Crystal	Symmetry	Case	Functional	Remark	Result
triclinic C7H7Cl2CuN7	No. 2	at 1.5 GPa	LDA	-	maximum site-projected spin moment 0.484 Bohr magnetons
rhombohedral GdKTe2	No. 166	+1.5% uniaxial strain along [1-100]	TM	-	maximum site-projected spin moment 6.758 Bohr magnetons
orthorhombic AsBMnO	No. 26	at 12 GPa	r2SCAN	-	maximum site-projected spin moment 3.462 Bohr magnetons
cubic ordered K0.5Rb0.5UO3	No. 225	+3% uniaxial strain along [111]	PBEsol	-	maximum site-projected spin moment 1.055 Bohr magnetons; median optical transition energy 6.379 eV; energy relative to the unstrained structure 5.813 meV/atom; applied uniaxial stress (σ > 0 for tension) 4.068 GPa
tetragonal CoNa5O2Se	No. 123	-	HSE06	-	maximum site-projected spin moment 1.913 Bohr magnetons
tetragonal Cd4MnSe4Te	No. 82	-	PBEsol+SOC	-	maximum site-projected spin moment 4.267 Bohr magnetons; maximum absolute site-resolved orbital moment m_orb 0.012 Bohr magnetons
tetragonal Ba3Cl2O5Tb2	No. 139	-1.2% biaxial strain in the (110) plane	r2SCAN	-	maximum site-projected spin moment 5.822 Bohr magnetons
FeSi	F-43m	-	HSE06	-	maximum site-projected spin moment 2.636 Bohr magnetons
K2NiF4-type O4Sr2V	-	+1.5% biaxial strain in the (001) plane, other dimensions held	HSE06	-	maximum site-projected spin moment 1.036 Bohr magnetons
tetragonal CoHfScZn	No. 99	spins ferromagnetic	TASK	doubtful	maximum site-projected spin moment 1.347 Bohr magnetons
rhombohedral F6FeRb	No. 148	on the lattice of KFeF6	RS-DDH	-	maximum site-projected spin moment 2.807 Bohr magnetons
monoclinic C2Cr3N2Ti5	No. 5	on the lattice of Ti5Mo3C2N2	HSE06	doubtful	maximum site-projected spin moment 2.873 Bohr magnetons